aqueous cleavage of the Si-O bond of Si(OH)3-OSO2OH (a cluster model of SiO2 in sulfuric acid) by water (helped by H3PO4), 3 further explicit waters, etchant at 1 mol/L, associative path; r2SCAN-D4/SMD//B3LYP-D4 (remark: this method missed its lab check); ΔG_RC relative to isolated reactants (T = 25 °C): -38.7 kJ/mol; activation free energy from the separated reactants to the first transition state (Si–O bond formation) at 25 °C: 3.5 kJ/mol; Gibbs energy of the addition intermediate at 25 °C measured from the isolated reactants: -15.0 kJ/mol; ΔG(TS2, Si–O cleavage + H transfer) vs. separated reactants at 25 °C: -15.2 kJ/mol; Gibbs free energy of the product complex relative to the separated reactants at 25 °C: -43.3 kJ/mol
Si–Cl bond rupture in liquid water by H2O attack on Si(SiH3)3–Cl (a model cluster for halogen-etched Si), 3 further explicit waters, in pure water, associative path; ωB97M-V/C-PCM//B3LYP-D4 (remark: this method missed its lab check); ΔG_RC relative to isolated reactants (T = 25 °C): 22.6 kJ/mol; Gibbs energy of the addition intermediate at 25 °C measured from the isolated reactants: 18.5 kJ/mol; ΔG(TS2, Si–Cl cleavage + H transfer) vs. separated reactants at 25 °C: 28.9 kJ/mol; Gibbs free energy of the product complex relative to the separated reactants at 25 °C: 16.0 kJ/mol